Calculated properties

## Bi1 Sb1 Te3 in P2/m, Al on the Sb site, an ordered alloy
DFT-HSE06 results
distance from the Al atom to its nearest neighbour, Te (charge 0): 2.80 Å
displacement of the Al atom from the lattice site (charge 0): 0.17 Å